compound & system & theory & remark & quadrupole coupling C_Q of ¹⁷O [MHz] \\
\hline
amorphous InGaZnO4 (cooled at 270 K/ps) & O atom (bonded to 2 In, 1 Ga and 1 Zn; 3.98 Å from the defect) at interstitial H (charge -1; as H on metal; nearest metals In at 1.8 Å, In at 1.9 Å, In at 2.6 Å, Zn at 3.2 Å and In at 3.6 Å) & HSE06 on r2SCAN geometries & such values missed their lab check; a learned potential made the glass; usually not the lowest form at this charge & -3.51 \\